gas-phase ion-pair formation e⁻ + AlHPh → AlH⁺ + Ph⁻ + e⁻ / CCSD(T)//ωB97X-D3(BJ) (remark: not checked against measurements) / thermodynamic threshold energy at 0 K: 9.58 eV
H_i defect in amorphous In-Ga oxide, cation ratio In:Ga = 3:1, 180-atom supercell, sample 1 / HISS (remark: a learned potential made the glass; not checked against measurements) / depth of the (+1/-1) level below the conduction band edge with each charge state at its most stable site and only the hydride counted at -1: -0.71 eV / depth of the thermodynamic transition level ε(+1/-1) below the CBM, using the most stable site for each charge: -0.24 eV